First-principles data

1. the gas-phase reaction AlCl → Al + Cl: RPBE//PBE0-D3(BJ) (remark: not checked against measurements) 298 K enthalpy of reaction 480.4 kJ mol⁻¹
2. gas-phase reaction MoOF2 → MoOF + F: CCSD(T)//PBE0-D3(BJ) 298 K enthalpy of reaction 528.6 kJ mol⁻¹
3. gas-phase reaction BiH2(NiPr2) → BiH3 + iPrN=CMe2: PBE0-D3(BJ) (remark: not checked against measurements) molar enthalpy of reaction, Δ_rH_m, at 298 K 37.0 kJ mol⁻¹, ΔrS(298 K, 1 bar) 172 J/(mol K)
4. gas-phase reaction SiH3(NEt2) → SiH2 + HNEt2: PBE0-D3(BJ) (remark: not checked against measurements) molar enthalpy of reaction, Δ_rH_m, at 298 K 274.0 kJ mol⁻¹, ΔrS(298 K, 1 bar) 152 J/(mol K)
5. gas-phase oxidative addition of HCl to Rh(acac) to give RhH(acac)Cl, acac: acetylacetonate: PBE0-D3(BJ)//ωB97X-D3(BJ) (remark: the same calculation in ωB97M-V missed its lab check on transition metals' reaction enthalpies; a ground state's spin is unsure) H(products) − H(reactants) at 298 K -159.4 kJ mol⁻¹
6. gas-phase reaction RuCl3 + NH3 → RuCl2(NH2) + HCl: ωB97M(2)//PBE0-D3(BJ) (remark: not checked against measurements; a ground state's spin is unsure) molar enthalpy of reaction, Δ_rH_m, at 298 K 20.8 kJ mol⁻¹
7. gas-phase reaction PCl3 + H2O → PCl2(OH) + HCl: r2SCAN-D4//PBE0-D3(BJ) (remark: not checked against measurements) molar enthalpy of reaction, Δ_rH_m, at 298 K -21.7 kJ mol⁻¹
8. the gas-phase reaction ZrBr3 → ZrBr2 + Br: optB88-vdW//PBE0-D3(BJ) (remark: not checked against measurements; a ground state's spin is unsure) 298 K enthalpy of reaction 446.0 kJ mol⁻¹
9. gas-phase reaction NHNH → NHN + H: optB88-vdW//PBE0-D3(BJ) (remark: not checked against measurements) 298 K enthalpy of reaction 255.4 kJ mol⁻¹
10. gas-phase reaction Ge(OEt)4 → Ge(OH)(OEt)3 + C2H4: r2SCAN-D4//PBE0-D3(BJ) (remark: not checked against measurements) molar enthalpy of reaction, Δ_rH_m, at 298 K 62.8 kJ mol⁻¹
11. homogeneous gas reaction in which B(CH₃)₃ and SiH₂Cl₂ swap ligands to yield BCl(CH₃)₂ and SiH₂ClCH₃: CCSD(T)//ωB97X-D3(BJ) (remark: not checked against measurements) H(products) − H(reactants) at 298 K -10.7 kJ mol⁻¹
12. gas-phase reaction Al(CH3CH(CH3)O)Cl2 → AlHCl2 + CH3C(CH3)O: PBE0-D3(BJ) (remark: not checked against measurements) 298 K enthalpy of reaction 177.7 kJ mol⁻¹, entropy change of the reaction at 298 K and 1 bar 177 J/(mol K)
13. gas-phase reaction CHCCHCHCHO → CHCHCCH + HCO: ωB97M(2)//PBE0-D3(BJ) (remark: not checked against measurements) 298 K enthalpy of reaction 417.6 kJ mol⁻¹
14. protolytic ligand substitution of NbF₅(g) with (CH₃)₂NNH₂(g) that produces Nb(CH₃N(CH₃)NH)F₄(g) and releases HF(g): r2SCAN-D4//ωB97X-D3(BJ) (remark: the same calculation in ωB97M-V missed its lab check on transition metals' reaction enthalpies) H(products) − H(reactants) at 298 K 18.4 kJ mol⁻¹
15. gas-phase reaction Al(C2H5)I2 → AlHI2 + C2H4: ωB97M-V//PBE0-D3(BJ) (remark: this method missed its lab check) 298 K enthalpy of reaction 132.4 kJ mol⁻¹
16. gas-phase reaction SiH3(NHiPr) → SiH2 + iPrNH2: ωB97M-V//PBE0-D3(BJ) (remark: not checked against measurements) molar enthalpy of reaction, Δ_rH_m, at 298 K 268.7 kJ mol⁻¹, G(products) − G(reactants) at 298 K and 1 bar 225 kJ mol⁻¹, G(products) − G(reactants) at 500 K and 1 bar 194 kJ mol⁻¹, G(products) − G(reactants) at 700 K and 1 bar 164 kJ mol⁻¹
17. gas-phase reaction ZrEt4 + NH3 → ZrEt3(NH2) + C2H6: ωB97M(2)//PBE0-D3(BJ) (remark: not checked against measurements) molar enthalpy of reaction, Δ_rH_m, at 298 K -125.4 kJ mol⁻¹
18. the gas-phase abstraction Rh(C2H4)2(acac) + H → Rh(CH3C(O)CHC(CH2)O)(C2H4)2 + H2, acac: acetylacetonate: r2SCAN-D4//ωB97X-D3(BJ) (remark: the same calculation in ωB97M-V missed its lab check on transition metals' reaction enthalpies) H(products) − H(reactants) at 298 K -57.3 kJ mol⁻¹
19. gas-phase reaction PH2(NEt2) → PH3 + EtN=CHMe: r2SCAN-D4//PBE0-D3(BJ) (remark: not checked against measurements) molar enthalpy of reaction, Δ_rH_m, at 298 K 51.7 kJ mol⁻¹
20. gas-phase reaction Nb(CH3)3Cl2 → Nb(CH3)2Cl2 + CH3: optB88-vdW//PBE0-D3(BJ) (remark: not checked against measurements) 298 K enthalpy of reaction 209.9 kJ mol⁻¹
21. gas-phase reaction W(NtBu)2Et2 → W(NtBu)2HEt + C2H4: ωB97M(2)//PBE0-D3(BJ) (remark: not checked against measurements) molar enthalpy of reaction, Δ_rH_m, at 298 K 113.5 kJ mol⁻¹
22. gas-phase abstraction Ru(C6H6)(chd) + OH → Ru(cyclo[CH2CHCHCHCHCH])(C6H6) + H2O, chd: 1,3-cyclohexadiene: ωB97M-V//ωB97X-D3(BJ) (remark: this method missed its lab check on transition metals' reaction enthalpies) H(products) − H(reactants) at 298 K -136.7 kJ mol⁻¹, ΔG_rxn (100 °C, 1 bar) -141.0 kJ mol⁻¹, ΔG_rxn (200 °C, 1 bar) -142.2 kJ mol⁻¹, ΔG_rxn (300 °C, 1 bar) -143.5 kJ mol⁻¹, ΔG_rxn (400 °C, 1 bar) -144.8 kJ mol⁻¹
23. vapor-phase conversion of RhH(CO)₄ and OH into Rh(CO)₄ and H₂O by an abstraction mechanism: r2SCAN-D4//ωB97X-D3(BJ) (remark: the same calculation in ωB97M-V missed its lab check on transition metals' reaction enthalpies) H(products) − H(reactants) at 298 K -199.8 kJ mol⁻¹
24. the gas-phase insertion VCl4 + SiH2 → V(SiH2Cl)Cl3: ωB97M-V//ωB97X-D3(BJ) (remark: this method missed its lab check on transition metals' reaction enthalpies) H(products) − H(reactants) at 298 K -219.9 kJ mol⁻¹, ΔG_rxn (100 °C, 1 bar) -166.9 kJ mol⁻¹, ΔG_rxn (200 °C, 1 bar) -151.7 kJ mol⁻¹, ΔG_rxn (300 °C, 1 bar) -136.3 kJ mol⁻¹, ΔG_rxn (400 °C, 1 bar) -120.9 kJ mol⁻¹
25. the gas-phase reaction GaMe2Cl + NH3 → GaMe2(NH2) + HCl: PBE0-D3(BJ) (remark: not checked against measurements) molar enthalpy of reaction, Δ_rH_m, at 298 K 88.1 kJ mol⁻¹, ΔrS(298 K, 1 bar) -1 J/(mol K)
26. gas-phase reaction Ru(chd)(CO)2 + B(OH)(OSiH3)2 → RuH(OB(OSiH3)2)(chd)(CO)2, second reactant: a molecular model of boron's hydroxyl; surface modeled: silica; chd: 1,3-cyclohexadiene: r2SCAN-D4//ωB97X-D3(BJ) (remark: not checked against measurements; a species has a lower, rearranged form; the path may end in a higher isomer of the product) H(products) − H(reactants) at 298 K -32.8 kJ mol⁻¹
27. the gas-phase reaction Al(OMe)3 + HF → AlF(OMe)2 + MeOH: CCSD(T)//PBE0-D3(BJ) (remark: not checked against measurements) molar enthalpy of reaction, Δ_rH_m, at 298 K -46.8 kJ mol⁻¹
28. gas-phase reaction Y(iPr-fmd)3 + HF → YF(iPr-fmd)2 + HiPr-fmd, iPr-fmd: N,N'-diisopropylformamidinato: ωB97M-V//PBE0-D3(BJ) (remark: not checked against measurements) molar enthalpy of reaction, Δ_rH_m, at 298 K -16.6 kJ mol⁻¹, G(products) − G(reactants) at 298 K and 1 bar -43 kJ mol⁻¹, G(products) − G(reactants) at 500 K and 1 bar -64 kJ mol⁻¹, G(products) − G(reactants) at 700 K and 1 bar -84 kJ mol⁻¹
29. gas-phase reaction Sn(OiPr)4 → Sn(OH)(OiPr)3 + propene: PBE0-D3(BJ) (remark: not checked against measurements) molar enthalpy of reaction, Δ_rH_m, at 298 K 71.8 kJ mol⁻¹, ΔrS(298 K, 1 bar) 207 J/(mol K)
30. the gas-phase reaction Al(CH3CH(CH3)O)(CH3)2 + SiH(NH2)3 → AlH(CH3)2 + Si(NH2)3(OCH(CH3)2), second reactant: a molecular model of a hydride on nitride; surface modeled: silicon nitride: r2SCAN-D4//ωB97X-D3(BJ) (remark: not checked against measurements) H(products) − H(reactants) at 298 K 23.4 kJ mol⁻¹
31. gas-phase reaction PMe3 + H2O → PMe2(OH) + CH4: CCSD(T)//PBE0-D3(BJ) (remark: not checked against measurements) molar enthalpy of reaction, Δ_rH_m, at 298 K -38.3 kJ mol⁻¹
32. the gas-phase reaction cyclo[C(CH2CH3)(SiCl3)CHCHCHCH] → cyclo[C(CHCH3)CHCHCHCH] + SiHCl3: optB88-vdW//PBE0-D3(BJ) (remark: not checked against measurements) 298 K enthalpy of reaction 101.4 kJ mol⁻¹